Computed values

Si0.5Ge0.5(100)-(2×1), with one H on each dimer atom, then modified (added HCl: 2.4 per nm²), recoil ejection of SiCl3 from the surface, kick along the outward normal to the group SiCl3 as a whole, which has 1 Si-Ge bond to the surface and whose Si lies 1.08 Å below the highest atom, 1.22 nm² cell at 0 K by RPBE on r2SCAN geometries (remark: not checked against measurements) -> unrelaxed removal energy of neutral SiCl3 (all atoms fixed) 2.19 eV
fluorinated m-HfO2(-111) (18.3 F/nm²), recoil ejection of O from the surface, kick 25° from the outward normal at a random open azimuth to the O atom, which has 3 O-Hf bonds to the surface and lies 1.84 Å below the highest atom, 1.31 nm² cell at 0 K by r2SCAN+rVV10 on r2SCAN geometries (remark: not checked against measurements) -> unrelaxed removal energy of neutral O (all atoms fixed) 10.01 eV
(100) face of silicon, 2×1 reconstructed and covered with one chlorine per dimer atom, after 3.4 chlorine atoms per square nanometer are swapped for fluorine, recoil ejection of F from the surface, fluorine at a depth of 0.42 Å from the slab's highest atom, attached through 1 F–Si bond, recoiling perpendicularly outward, 0 K, 1.18 nm² cell by HSE06 on r2SCAN geometries (remark: the same calculation in r2SCAN missed its lab check on differences between elements' cohesive energies) -> unrelaxed removal energy of neutral F (all atoms fixed) 5.64 eV
single MoS2 sheet, recoil ejection of S from the surface, kick 25° from the outward normal at a random open azimuth to the S atom, which has 3 S-Mo bonds to the surface and is outermost, 1.40 nm² cell at 0 K by HSE06 on r2SCAN geometries (remark: not checked against measurements) -> unrelaxed removal energy of neutral S (all atoms fixed) 6.08 eV